DFT results

1. PbCaFeN2 (#12): PBEsol E_form -0.3 eV atom⁻¹
2. Ti2SnHfS8 (#156): r²SCAN+rVV10 E_form -1.4 eV atom⁻¹
3. ScPt2Zn (P4/mmm): r2SCAN E_form -1.0 eV atom⁻¹
4. Ba3IrO6 (#12): SCAN (remark: doubtful: it includes the strain energy of another functional's geometry) E_form -2.2 eV atom⁻¹